optB88-vdW predicts that trigonal Bi2FeCr (space group P-3m1) (on the lattice of CrFeSb2) has a magnetization M of 0.68 Bohr magnetons per atom.
LAK predicts that monoclinic PtCrS4 (space group P2/m) has a magnetization M of 0.43 Bohr magnetons per atom.
Measurements on LaFeO3 (orthorhombic perovskite, Pnma) at ambient pressure find a saturation moment per atom of 0.0088 μB (single crystal, in a saturating field, weak ferromagnetic moment of canted antiferromagnet, bulk). SCAN predicts that rhombohedral lanthanum ferrite (LaFeO3) (space group R-3c) (at 12 GPa) has a magnetization M of 0.71 Bohr magnetons per atom.
PBE predicts that orthorhombic NiPtCo2 (space group Cmmm) has a magnetization M of 1.10 Bohr magnetons per atom.
r2SCAN gives orthorhombic MnAg2SiO4 (space group Pmn2_1) a magnetization M of 0.62 Bohr magnetons per atom.
r2SCAN gives trigonal SnFe6Ge2Si3 (space group P3m1) (+3.6% uniaxial strain along [0001]) a magnetization M of 0.92 Bohr magnetons per atom.
PBE+U gives Na2MnFeF6 (space group P4/mbm) a magnetization M of 0.00 Bohr magnetons per atom.
r2SCAN gives cubic vanadium carbide (VC) (space group Fm-3m) (on the lattice of NbC) a magnetization M of 0.32 Bohr magnetons per atom.
When Fe3O4 (inverse spinel, Fd-3m) is measured, the saturation moment per atom is 0.586 μB (low temperature). PBEsol predicts that cubic iron(II,III) oxide (Fe3O4) (space group F-43m) has a magnetization M of 1.22 Bohr magnetons per atom.
PBE gives monoclinic NbTaV2O8 (space group C2/m) (+3% uniaxial strain along [100], other dimensions held) a magnetization M of 0.33 Bohr magnetons per atom.
HSE06 predicts that rhombohedral Mn2P2S3Se3 (space group R3) (-0.5% biaxial strain in the (0001) plane) has a magnetization M of 0.00 Bohr magnetons per atom.
PBEsol+U gives rhombohedral FeCr3O6 (space group R3) (-3% biaxial strain in the (0001) plane) a magnetization M of 0.20 Bohr magnetons per atom.
PBE+U predicts that rhombohedral TiFe2PbO6 (space group R3) (+1% biaxial strain in the (0001) plane) has a magnetization M of 0.00 Bohr magnetons per atom.
r2SCAN gives monoclinic NiFeMn2 (space group P2/m) a magnetization M of 2.76 Bohr magnetons per atom.
LDA predicts that cubic perovskite rubidium manganese fluoride (space group Pm-3m) (+3% uniaxial strain along [110], other dimensions held) has a magnetization M of 0.00 Bohr magnetons per atom.
PBEsol gives Cr2HfCN2 (space group I4/mmm) (remark: not the ground state) a magnetization M of 0.81 Bohr magnetons per atom.